First-principles data

Calculations on a surface Mo atom (bonded to H and 10 Mo, and to Si of the adsorbate; level with the adsorbate-free surface's top heavy atom; one of 2 alike) beside intact adsorbed SiH2(NMe2)2 on bare Mo(110) surface (surface coverage 0.89 nm⁻²) with r²SCAN+rVV10 yield a Mo-H bond distance of 1.82 Å, a shortest Mo–Mo bond length of 2.69 Å, a longest Mo–Mo bond of 3.16 Å and a Mo–Si bond length to the adsorbate of 2.54 Å.

With optB88-vdW//rev-vdW-DF2, we obtain for the reaction CHCHCHCHC* → CHCHC* + C2H2* on Si-terminated ZrSi2(021) (axes c < a < b) (remark: not checked against measurements) an energy change of the surface reaction, each species adsorbed on its own of -0.51 eV.

Calculations on ferroelectric orthorhombic (Pca2_1) Hf0.5Zr0.5O2(111) sandwiched between short-circuited Pt(111) electrodes (6 cation planes thick, ordered alloy, fcc Pt strained to fit the film, abrupt single-domain model, polarization counted from cubic fluorite, with Al in place of all the outermost cations and 1/2 O removed for each outermost cation at its top interface, polarized away from the top interface) with LDA on r²SCAN+rVV10 geometries (remark: not checked against measurements; an electrode reconstructed; an electrode reconstructed in the reference capacitor) yield a Δ(E_CBM − E_F) at the top interface relative to the stoichiometric termination of 0.00 eV.

With r2SCAN meta-GGA, we obtain for a near-interface Si vacancy at nitrided SiO2 on the polar faces of 4H-SiC (5.8 Å into the 4H-SiC from interface 1, the Si face, (0001), of 4H-SiC against nitrided SiO2, at a site bonded to 4 C) (remark: one site in one model; the defect moves or rebonds away from this site; the same calculation in HSE06 missed its lab check) an effective correlation energy U (negative for negative-U behavior), charge state -1 of 0.44 eV.

Calculations on the reaction HCl* → Cl* + H* on Si-terminated IrSi(011) (axes b < a < c) precovered with 10.2 P per nm² (lateral cell area: 1.57 nm²) with optB88-vdW//rev-vdW-DF2 (remark: the same calculation in rev-vdW-DF2 missed its lab check on clean surfaces' barriers; the surface itself rearranges; the layer rearranges into a higher form than its reference, and a lower one may exist; an adsorbed state may be short-lived) yield an E_TS − E(separately adsorbed products) of 0.75 eV.

With rev-vdW-DF2 with HSE06 band edges, we obtain for K on the Al site (KAl) in Al2SbAs (space group P-4m2) (ordered alloy, chemical potentials referenced to the elemental phases) (remark: not converged with the cell's size; not checked against measurements) an energy of defect formation with the Fermi level at the gap centre of 2.60 eV and an equilibrium charge state for a mid-gap Fermi level of -1 e.

With r2SCAN meta-GGA, we obtain for a regular Si–O bond in the interfacial region of HfSiO4 on Si(001) (0.1 Å into the Si from interface 1, the upper (001) face of Si against HfSiO4, total charge 0, reaction: Si-O + H2 → Si-H + H-O) (remark: one path at one site in one model; not checked against measurements) an E_IS − E(site⁰) − E(H2, gas) of 0.21 eV, a ΔE_TS vs. neutral site + H2(g) of 2.35 eV and a final-state energy, E_FS, with the bare neutral site and H2 in the gas phase as the energy zero of 1.33 eV.

With harmonic transition-state theory on rev-vdW-DF2, we obtain for splitting of BH2OC(CH3)(CHC(CH3)(O))* on Ru(0001) into co-product adsorbates acetylacetonate (acac*) and BH2* (acac: acetylacetonate) (remark: this method missed its lab check on barriers; a lower, chelated state may have been missed) a log10 of the forward rate coefficient in s⁻¹ at 200 °C of 2.7, a log10 of the forward rate coefficient in s⁻¹ at 300 °C of 4.5 and a log10 of the forward rate coefficient in s⁻¹ at 400 °C of 5.8.